At the HSE06 level, AlInAu2Te4 (space group #82) shows a mean electron effective mass of 0.05 electron masses. According to LDA, β1-AlCu3 (space group #225) has a density of states within about 0.2 eV of the Fermi level of 0.255 states/eV per atom and a mean Fermi velocity of 12.17 10⁵ m/s. According to B1WC, Pb4MgS5 (space group #160) has a computed smallest direct gap of 2.009 eV. At the r²SCAN level, CsAs (space group #63) shows a lattice constant a of 5.622 Å, a lattice constant b of 12.87 Å, a lattice constant c of 4.329 Å, a density of 4.408 g/cm³ and a mean distance to the nearest neighbour of 3.136 Å. According to r²SCAN, iron disilicide (space group #225) ((111) biaxial strain, ε∥ = +1%, ε⊥ = 0) has a mean distance to the nearest neighbour of 2.327 Å, a shortest distance from Fe to its first shell of neighbours of 2.327 Å and a longest distance from Fe to its first shell of neighbours of 2.330 Å. According to r²SCAN+SOC, SnSrBaS4 (space group #40) has a hole mass (harmonic mean over directions) of 0.771 m_e and an energy of mixing from Sr2SnS4 and Ba2SnS4 in the Ama2 structure of -2.835 meV/atom. According to PBEsol+DMFT, FeZnSe2 (space group #115) (remark: not the ground state) has a largest lasting moment of a d shell in the paramagnet of 3.094 μB and a largest instantaneous moment of a d shell of 3.187 μB. According to PET-MAD-S 1.6 (machine-learned potential), LaRu2SiAs (space group I4mm) (at 2 GPa) (remark: without LO-TO splitting) has a highest zone-center phonon frequency of 334 cm⁻¹. According to rMS-RPBEl, AlGaZn2La (space group #44) (remark: doubtful: it includes the strain energy of another functional's geometry) has a formation energy of -0.5 eV per atom. According to r²SCAN, CuMoTi (space group #129) has a density of states within about 0.2 eV of the Fermi level of 0.484 states/eV per atom. According to MS1, InGaTe2 (space group R-3m) has a volume of 27 Å³ per atom. At the r²SCAN-L level, GaCu2Rh (space group #123) shows a volume of 13 Å³ per atom. According to RS-DDH, TiHf2GeO8 (space group #21) (using the Hf2SnGeO8 cell parameters) has a computed smallest direct gap of 5.008 eV. According to HSE06, Sr4SSe3 (space group P4/mmm) has a volume of 30 Å³ per atom. At the r²SCAN level, TiNi4Al5 (space group P4/mmm) shows a density of states within about 0.2 eV of the Fermi level of 0.472 states/eV per atom. At the Hartree-Fock level, LaAuSe2 (space group Pnnm) (on the lattice of LaAuS2) shows a computed smallest direct gap of 7.715 eV.